We ran r²SCAN on Sc4MgMn [F-43m] and found that its density is 3.13 g/cm³, its energy above competing phases is 70 meV/atom, its cohesive energy is 3.49 eV/atom and its states at Fermi level is 0.85 per eV per atom. We ran r²SCAN on ZnO [Cmcm] and found that its density is 6.49 g/cm³, its energy above competing phases is 122 meV/atom and its cohesive energy is 3.67 eV/atom. As measured, ZnO (hexagonal, P63mc) has a cohesive energy of 724 kJ/mol (atomization energy at 0 K). As measured, ZnO (wurtzite, P63mc) has a density of 5.7 g/cm³ (300 K). We ran r²SCAN on Sr12Co5MnGa6As6O18 [C222] and found that its density is 5.84 g/cm³, its cohesive energy is 4.85 eV/atom and its states at Fermi level is 0.081 per eV per atom. We ran r²SCAN on CaMgSi [F-43m] and found that its density is 2.01 g/cm³, its energy above competing phases is 91 meV/atom and its cohesive energy is 3.23 eV/atom. When SiTeSe [P21/m] is calculated with rev-vdW-DF2, the density is 5.17 g/cm³, the energy above competing phases is 97 meV/atom and the states at Fermi level is 0.27 per eV per atom. We ran r2SCAN+rVV10 on ScB3S6 [P31c] and found that its density is 2.26 g/cm³, its energy above competing phases is 37 meV/atom and its cohesive energy is 5.03 eV/atom. When NaReSiO6 [P21/c] is calculated with r²SCAN, the density is 4.20 g/cm³, the energy above competing phases is 40 meV/atom and the cohesive energy is 5.66 eV/atom. We ran r²SCAN on V3W5Cu2 [P4/nmm] and found that its density is 13.98 g/cm³ and its energy above competing phases is 19 meV/atom. When LaAlO3 [I4/mcm] is calculated with r²SCAN, the density is 6.52 g/cm³, the energy above competing phases is -69 meV/atom and the cohesive energy is 6.83 eV/atom. Experimentally, LaAlO3 (rhombohedral perovskite, R-3c) has a density of 6.51 g/cm³. When Cr3S4 [Fd-3m] is calculated with r²SCAN, the density is 3.70 g/cm³, the energy above competing phases is 25 meV/atom, the cohesive energy is 4.17 eV/atom and the states at Fermi level is 0.34 per eV per atom. Experiment gives Cr3S4 (brezinaite, C2/m) a density of 4.12 g/cm³ (calculated from X-ray cell). We ran r²SCAN on V4Mn3Ga [Im-3m] and found that its density is 6.57 g/cm³, its energy above competing phases is 71 meV/atom, its cohesive energy is 4.09 eV/atom and its states at Fermi level is 0.70 per eV per atom. We ran r²SCAN on K4Ag3SnF14 [R-3m] and found that its density is 3.83 g/cm³, its energy above competing phases is 43 meV/atom and its cohesive energy is 3.54 eV/atom. When MoSbO5 [Cc] is calculated with r2SCAN+rVV10, the density is 5.67 g/cm³ and the cohesive energy is 5.13 eV/atom. When Pb7C2 [P21/m] is calculated with r²SCAN, the density is 10.48 g/cm³, the energy above competing phases is 42 meV/atom, the cohesive energy is 3.84 eV/atom and the states at Fermi level is 0.40 per eV per atom. We ran r²SCAN on Ti4O3N2 [P4/nmm] and found that its density is 5.00 g/cm³, its cohesive energy is 6.71 eV/atom and its states at Fermi level is 0.33 per eV per atom. When Sr3AuPO2 [P4mm] is calculated with r²SCAN, the density is 5.08 g/cm³, the energy above competing phases is 223 meV/atom and the cohesive energy is 4.48 eV/atom. We ran r2SCAN+rVV10 on Cu2CoSe3 [Pc] and found that its density is 6.88 g/cm³, its energy above competing phases is 48 meV/atom, its cohesive energy is 3.80 eV/atom and its states at Fermi level is 0.46 per eV per atom. When Mn2Ni3Ga [C2/m] is calculated with r²SCAN, the density is 8.11 g/cm³, the energy above competing phases is 9 meV/atom, the cohesive energy is 4.22 eV/atom and the states at Fermi level is 0.36 per eV per atom. When Li2HfTeO6 [R3] is calculated with r2SCAN+rVV10, the density is 6.58 g/cm³, the energy above competing phases is -11 meV/atom and the cohesive energy is 5.33 eV/atom. We ran r²SCAN on MgNb [Pm-3m] and found that its density is 5.18 g/cm³, its energy above competing phases is 550 meV/atom, its cohesive energy is 3.52 eV/atom and its states at Fermi level is 1.18 per eV per atom. We ran r2SCAN+rVV10 on FrNdPo2 [P63/mmc] and found that its density is 7.34 g/cm³. When Hf2MnZn3 [R-3m] is calculated with r²SCAN, the density is 10.38 g/cm³, the cohesive energy is 3.68 eV/atom and the states at Fermi level is 0.485 per eV per atom. When Fe4Mo3O14 [P42/mnm] is calculated with r2SCAN+U, the density is 5.24 g/cm³ and the energy above competing phases is 44 meV/atom. We ran DFT-LDA on V2NiIn5 [P4/mbm] and found that its density is 8.73 g/cm³, its energy above competing phases is 128 meV/atom and its states at Fermi level is 0.28 per eV per atom.